First-principles data

Calculations on the reaction CH3OH* → CH2OH* + H* on Ru(0001) precovered with 5.9 CH3 per nm² (1.02 nm² cell) with harmonic transition-state theory on optB88-vdW//rev-vdW-DF2 (remark: the same calculation in rev-vdW-DF2 missed its lab check on clean surfaces' barriers; any barrier to entering the layer is left out) yield a decadic logarithm of the reactive sticking coefficient at 300 °C in the absence of blocking by the layer of -5.3.
With harmonic transition-state theory on rev-vdW-DF2, we obtain for the reaction MoO2I2* → MoOI2* + O* on Mo(110) precovered with 14.3 Zn per nm² (1.12 nm² cell) (remark: this method missed its lab check on clean surfaces' barriers; DFT didn't follow the whole path; may be too fast, as any rise to the separated fragments isn't counted) a log10 of the reaction probability per incident gas molecule at 300 °C of -2.2.